Computed values

r2SCAN+D3(BJ) gives Mo1 S4 V1 (Cm) a calculated energy gap of 0.00 eV.
DFT-PBEsol gives the Fe1 Ga3 Sc4(110) surface (P4/mmm) (t_film = 11.3 Å) a calculated energy gap of 0.00 eV.
HSEsol gives the O4 Sc4 Se4 Ti1(110) surface (C2/m) (t_film = 10.1 Å) a calculated energy gap of 1.32 eV.
Experiment gives bulk BiSeBr (Pnma) an optical gap of 1.5 eV (light polarised E parallel to c). HSE12 predicts that an atomically thin sheet of bismuth selenide bromide (P6_3mc) (1-layer-thick film) has a calculated energy gap of 2.46 eV.
TASK predicts that As1 Fe4 P3 Se4 (P1) has a calculated energy gap of 0.54 eV.
HISS+SOC predicts that the (010) surface of CsBr3 (Pnma) (6.5 Å film) has a calculated energy gap of 3.79 eV.
DFT-HSE06 gives the In1 La6 Zn1(100) surface (I4/mmm) (t_film = 13.2 Å) a calculated energy gap of 0.00 eV.
DFT-HSE06 predicts that the As1 P1 V1 W1(100) surface (Pmn2_1) (t_film = 9.8 Å) has a calculated energy gap of 0.00 eV.
HISS predicts that the Ag1 P1 S1(100) surface (Pnma) (t_film = 5.9 Å) has a calculated energy gap of 0.99 eV.
DFT-HSE06 predicts that Ca4 Mo1 O16 Se1 W2 (P2) has a calculated energy gap of 5.14 eV.
DFT (LDA) predicts that the Cu4 Ti1(100) surface (Pnma) (t_film = 6.7 Å) has a calculated energy gap of 0.00 eV.
mBJ gives Li4 O6 Ti1 Zr1 (C2) a calculated energy gap of 4.05 eV.
Experiment gives bulk Ti3Sb (phase not stated) a band gap of 0 eV (a metal, no gap). HISS gives the (101) surface of Ti3Sb (I4/mcm) (9.3 Å film) a calculated energy gap of 0.00 eV.
evGW0@r2SCAN predicts that Pt1 S6 Sn2 (C2/m) has a calculated energy gap of 2.49 eV.
DFT-HSE06 gives a (101) film of Ti3Mo2Zn (about 9 Å thick ({310} on the underlying cubic axes), with V for the outermost Ti) a calculated energy gap of 0.00 eV.
DFT (LDA) gives the (100) surface of LiMgBN2 (I-4m2) (11.3 Å film) a calculated energy gap of 2.46 eV.